formula  symmetry  system  theory  result
AlVSe4  P2/m  two-dimensional crystal, 1-layer  PBE+D3(BJ)  work function 5.53 eV
(001)-oriented ordered Zr0.5Ti0.5O2 surface  P2/c  10.2 Å thin film  HSE06  electron affinity 3.17 eV
InGaSbP  R3m  -  SevenNet-l3i5 (machine-learned potential)  volume 28.1 Å³/atom
Zn2SSe  R3m  (11-20) surface, 5.8 Å film  PBE  electron affinity 3.36 eV